- transition state of the gas-phase ligand exchange Ta((CH3)3CN)(N(CH3)2)3 + BCl3 → Ta((CH3)3CN)(N(CH3)2)2Cl + BCl2N(CH3)2, spin multiplicity 1, reaction step 2/2: ωB97X-D3(BJ) B–N distance (bond formed in the reaction) 1.44 Å, bond order (Mayer) of the B–N bond formed on going from reactants to products 1.16